Simulation summary

In3RhSc3Sn2 [P-62m, #189], (10-10) facet, 19.0 Å thin film
functional: rev-vdW-DF2
work function: 4.0 eV

Au3Bi3Sn, (10-11) thin film, film thickness ~14 Å, plane indexed on the ordered lattice, Pb replacing the outermost Bi atoms
functional: GGA-PBEsol
work function: 3.8 eV

Ni8Ti [I4/mmm, #139], (100) facet, 3.7 Å thin film
functional: PBEsol+SOC
work function: 4.7 eV

AlCoCu3 [I4mm, #107], (110) facet, 7.5 Å thin film
functional: GGA-PBEsol
work function: 4.7 eV

MnNi2 [I41/amd, #141], (001) facet, 10.8 Å thin film
functional: HSE06 hybrid DFT
work function: 4.4 eV

BaCo4P4Y [P4/mmm, #123], (101) facet, 3.5 Å thin film
functional: r2SCAN meta-GGA
remark: doubtful
work function: 4.3 eV

Ta5Ru [P4/mmm], (110) surface, 11.3 Å film
functional: rev-vdW-DF2
work function: 4.9 eV

ordered CoGa0.8Al0.2 [P4/mmm, #123], (101) facet, 11.1 Å thin film
functional: GGA-PBEsol
work function: 4.2 eV

La3N6Ta2, (101) thin film, around 12 angstroms thick, outermost tantalum swapped out for vanadium
functional: r2SCAN meta-GGA
work function: 2.8 eV

Rh8V [I4/mmm, #139], (110) facet, 11.3 Å thin film
functional: r²SCAN+SOC
work function: 4.8 eV

Co6W7 [R-3m, #166], (10-11) facet, 8.1 Å thin film
functional: GGA-PBEsol
work function: 4.7 eV

Ru5Ir [P-62m], (10-10) surface, 12.1 Å film
functional: SCAN+rVV10
work function: 4.5 eV

AuInLu [P-62m, #189], (10-10) facet, 6.7 Å thin film
functional: GGA-PBEsol
work function: 3.8 eV

Ge4Ti3Zr2 [P21/c, #14], (100) facet, 13.0 Å thin film
functional: HSE06 hybrid DFT
work function: 4.8 eV

NiS2, Ir substituting for Ni in a sheet, 1 in 8
functional: HSE06 hybrid DFT
work function: 5.7 eV

AuHf2Pd2, (001) thin film, film thickness ~10 Å, plane indexed on the ordered lattice, Cu replacing the outermost Au atoms
functional: GGA-PBEsol
work function: 4.2 eV

MgPdRhZn [F-43m, #216], (110) facet, 6.4 Å thin film
functional: HISS+SOC
remark: doubtful
work function: 4.4 eV

L12 Pt3Zr [Pm-3m, #221], (111) facet, 4.6 Å thin film
functional: GGA-PBEsol
work function: 5.1 eV

GeTi, (001) thin film, with a thickness of about 9 Å
functional: GGA-PBEsol
work function: 4.0 eV

Cu8Ge [I4/mmm, #139], (100) facet, 15.3 Å thin film
functional: r²SCAN+SOC
work function: 4.3 eV

Si4TaW [P4/mmm, #123], (110) facet, 11.4 Å thin film
functional: MS0
work function: 4.2 eV

La2PdIn2 [C2/m], (010) surface, 4.0 Å film
functional: HSE06 hybrid DFT
work function: 3.4 eV

La5Au [P4/mmm], (110) surface, 5.3 Å film
functional: GGA-PBEsol
work function: 3.0 eV

Mg4AgGa5 [P4/mmm], (110) surface, 6.3 Å film
functional: r2SCAN meta-GGA
work function: 3.9 eV